With SevenNet-l3i5+D3(BJ) (machine-learned potential), we obtain for InSeSn (space group No. 166) a formation energy of -0.33 eV/atom.
With SCAN, we obtain for CuS₂SeSrY (space group No. 63) (remark: doubtful: it includes the strain energy of another functional's geometry) a formation energy of -1.90 eV/atom.
Calculations on Pb₃S₂Se₂Zn (space group No. 156) with DFT-LDA (remark: doubtful: it includes the strain energy of another functional's geometry) yield a formation energy of -0.38 eV/atom.
Calculations on ordered Mg₀.₅Cd₀.₅Se (space group No. 123) with BEEF-vdW yield a formation energy of -0.84 eV/atom.
Calculations on Ruddlesden–Popper O₇Sr₃V₂ with SOGGA11 (remark: doubtful: it includes the strain energy of another functional's geometry) yield a formation energy of -2.29 eV/atom.
Calculations on Pb₄S₇Zn₃ (space group No. 160) with r2SCAN meta-GGA (remark: doubtful: it includes the strain energy of another functional's geometry) yield a formation energy of -0.59 eV/atom.
Calculations on Mn₄Ni₃Pd₂Pt (space group No. 99) with MACE-MPA-0 (machine-learned potential) yield a formation energy of -0.11 eV/atom.
Calculations on Zr4C2NO (space group P-1) with SevenNet-l3i5 (machine-learned potential) yield a formation energy of -1.54 eV/atom.
With HSE06 hybrid DFT, we obtain for carbon diselenide (space group No. 64) (remark: doubtful: it includes the strain energy of another functional's geometry) a formation energy of 0.72 eV/atom.
With r2SCAN meta-GGA, we obtain for CoIr₂PdY₂ (space group No. 12) (remark: not the ground state) a formation energy of -0.72 eV/atom.
With vdW-DF3-opt2, we obtain for ordered ZnP₀.₅Sb₁.₅ (space group No. 36) (remark: doubtful: it includes the strain energy of another functional's geometry) a formation energy of 0.10 eV/atom.
With revTPSS, we obtain for ordered PbS₀.₇₅Se₀.₂₅ (space group No. 25) (remark: doubtful: it includes the strain energy of another functional's geometry) a formation energy of -0.52 eV/atom.
With SevenNet-0 (machine-learned potential), we obtain for Co₂IrZr₃ (space group No. 164) a formation energy of -0.46 eV/atom.
With PET-OMat-S (machine-learned potential), we obtain for NbCo4Ag5 (space group P4/mmm) a formation energy of 0.42 eV/atom.
Calculations on LaRhSi₂ (space group No. 63) with r2SCAN meta-GGA yield a formation energy of -1.00 eV/atom.
With PET-OMAD-S (machine-learned potential), we obtain for Ga₂K₂S₃Se (space group No. 160) (remark: doubtful: it includes the strain energy of another functional's geometry) a formation energy of -0.57 eV/atom.
Calculations on La3Mg4Y (space group P4/mmm) with HSE06 hybrid DFT yield a formation energy of -0.15 eV/atom.
With HSE06 hybrid DFT, we obtain for C₂Ge₂HfSi₃ (space group No. 115) (remark: doubtful: it includes the strain energy of another functional's geometry) a formation energy of 0.08 eV/atom.
With HSE06 hybrid DFT, we obtain for MnTe₃ (space group No. 11) (remark: doubtful: it includes the strain energy of another functional's geometry) a formation energy of -0.03 eV/atom.
With LAK, we obtain for CuF₆GaK (space group No. 5) (remark: doubtful: it includes the strain energy of another functional's geometry) a formation energy of -2.76 eV/atom.
With rev-vdW-DF2, we obtain for TeAsI (space group C2) a formation energy of -0.20 eV/atom.
Calculations on O₈V₂W (space group No. 1) with WC (remark: doubtful: it includes the strain energy of another functional's geometry) yield a formation energy of -2.30 eV/atom.
Calculations on FePt4PdP (space group P4/mmm) with DFT (PBEsol) yield a formation energy of -0.33 eV/atom.
With PET-MAD-S 1.6 (machine-learned potential), we obtain for Sc₄SnTe₇ (space group No. 164) (remark: doubtful: it includes the strain energy of another functional's geometry) a formation energy of -1.20 eV/atom.
With mBEEF, we obtain for Co₅Mo₂Pt (space group No. 38) a formation energy of -0.04 eV/atom.
Calculations on AgAu₃Pd₄V₄ (space group No. 5) with WC (remark: doubtful: it includes the strain energy of another functional's geometry) yield a formation energy of -0.12 eV/atom.
With BLYP, we obtain for Cs₂H₆NiPd (space group No. 164) (remark: doubtful: it includes the strain energy of another functional's geometry) a formation energy of -0.17 eV/atom.
Calculations on AlGa₂N₂Sb (space group No. 44) with HSE06 hybrid DFT (remark: doubtful: it includes the strain energy of another functional's geometry) yield a formation energy of -0.28 eV/atom.
Calculations on AgCu₃Ru₂ (space group No. 38) with r2SCAN meta-GGA yield a formation energy of 0.46 eV/atom.
Calculations on Al₅Co₃GeIr₃ (space group No. 35) with rSCAN (remark: doubtful: it includes the strain energy of another functional's geometry) yield a formation energy of -0.69 eV/atom.
Calculations on Al₈CuGd₂Ge₄Pt (space group No. 12) with DFT (PBEsol) yield a formation energy of -0.53 eV/atom.
With r2SCAN meta-GGA, we obtain for Na2CdSTe (space group P3m1) a formation energy of -1.02 eV/atom.